First-principles data

## orthorhombic Ca₂LaRh₂O₇ (space group No. 36), (100) surface
r²SCAN+rVV10 results
vacuum work function: 3.5 eV

## tetragonal InTe₃ (space group No. 129), (102) surface
r²SCAN+rVV10 results
vacuum work function: 5.3 eV

## cubic TiIrP (space group No. 216), (110) surface
r²SCAN results
vacuum work function: 4.0 eV

## ZrSi2-type LuGe₂, (111) surface
r²SCAN results
vacuum work function: 4.0 eV